Simulation summary

compound & space group & system & measured & functional & remark & calculated energy band gap [eV] \\
\hline
Ra(PF6)2 & C2 & - & - & r²SCAN+rVV10 & - & 8.46 \\
CsNaMoO4 & Pna21 & - & - & r²SCANh & - & 5.99 \\
corundum-type cobalt(III) oxide & - & - & Co2O3 (phase not stated): band gap 1.8 eV (approximate value) & r²SCAN+U+rVV10 & - & 2.35 \\
KO4SrTa & P1 & - & - & HSE06 & - & 5.27 \\
Cs3CuO3 & R3 & - & - & PBE & - & 0.79 \\
CuS7Sc3Si & P63 & - & - & r²SCANh & - & 2.52 \\
Mg2MoO5 & I41/amd & no spin & - & r²SCAN+U & - & 2.33 \\
As2TeSe2 & P21/c & - & As2TeSe2 (amorphous): optical gap 1.0 eV (298 K, glass; edge at 15% transmission, 0.178 cm thick (absorption about 8 cm-1), optical transmission) & r²SCAN+rVV10 & - & 1.23 \\
SrCa5P4 & P-3m1 & - & - & HSE06 & - & 2.24 \\
U2N2Se & I4/mmm & - & - & r²SCAN & - & 0.00 \\
LiIrS2 & P-3m1 & - & - & evGW0 & - & 2.11 \\
TlNdS2 & R-3m & - & - & HSE06 & 4f levels left out & 2.27 \\
Ac2CuSe4Tl & Cmcm & - & - & HSE06 & - & 1.93 \\
OSb2SrTi2 & P4/mmm & - & - & r²SCAN & - & 0.00 \\
TiSi2O6 & C2 & - & - & r²SCANh & - & 5.83 \\
BaFe8La & P4/mmm & - & - & r²SCAN & - & 0.00 \\
C2NaO6Sc & R-3 & - & - & HSE06 & - & 5.98 \\
CsF5Tl4 & Cmcm & - & - & r²SCAN & - & 3.26 \\
Na4GeO4 (sodium orthogermanate) & I-42m & - & - & HSE06 & - & 4.56 \\
K3(BH4)(B12H12) & R3 & - & - & r²SCAN & - & 6.21 \\
AgCuO & I4/mmm & without spin polarization & - & HSE06 & - & 1.46 \\
PbSn3O4 & P4/nmm & - & - & HSE06 & - & 1.02 \\
Cd2NiO4 & Fd-3m & - & - & r²SCAN & - & 0.00 \\
Ag2BKS3 & Cmc21 & - & - & r²SCAN+rVV10 & - & 2.04 \\
ordered Cs0.5Rb0.5H & P4/mmm & - & - & HSE06 & - & 3.05 \\
TlY2CoO5 & Immm & - & - & HSE06 & - & 2.26 \\
ellisite (AsS3Tl3) & R3m & - & - & r²SCANh & - & 1.81 \\
NaTaWO6 & Ima2 & - & - & r²SCAN & - & 3.58 \\
AsCaCuF & P4/nmm & - & - & r²SCAN & - & 0.00 \\
AlOF & P-3 & - & - & HSE06+D3 & - & 8.63 \\
HgPdS4V2 & C2/m & without spin polarization & - & r²SCAN & - & 0.00 \\
H3LiMg & R3c & - & - & HSE06 & - & 5.14 \\